{"compound": "Ti4PdPt3SnSi3", "space_group": "R3m", "method": "rSCAN", "hole effective mass mh* harmonically averaged over directions [m0]": 0.736, "mixing enthalpy with respect to P-43m Ti₄PdPt₃Sn₄ and P-43m Ti₄PdPt₃Si₄ [meV per atom]": 22.27}
{"compound": "monoclinic Ca₂Mn₂O₈Ti", "space_group": "C2/m, No. 12", "method": "DFT (r2SCAN)", "remark": "doubtful", "hole effective mass mh* harmonically averaged over directions [m0]": 5.623}
{"compound": "zabuyelite (CLi₂O₃)", "space_group": "C2/c, No. 15", "method": "DFT (PBE)", "remark": "doubtful", "hole effective mass mh* harmonically averaged over directions [m0]": 5.518}
{"compound": "monoclinic Al₂B₅GaN₈", "space_group": "Pm, No. 6", "method": "DFT (PBEsol)", "hole effective mass mh* harmonically averaged over directions [m0]": 1.075, "polycrystalline shear modulus in the Voigt-Reuss-Hill approximation [GPa]": 173.9, "modulus of elasticity (Hill average) [GPa]": 431.0, "isotropic Poisson ratio (VRH)": 0.239, "empirical Vickers hardness estimate [GPa]": 26.26, "longitudinal wave speed cL in a polycrystal [km/s]": 11.38}